DFT results

formula  space group  case  theory  result
A-Gd₂O₃  -  +1.6% biaxial strain in the (11-20) plane  PET-OMat-S (machine-learned potential)  energy relative to the unstrained cell 3.735 meV/atom; mean in-plane stress, positive in tension 2.662 GPa
Ba₂ZrS₂Te₂  I4/mmm  -1.5% uniaxial strain along [001]  DFT-r2SCAN  energy relative to the unstrained cell 1.839 meV/atom; uniaxial stress, positive in tension -1.181 GPa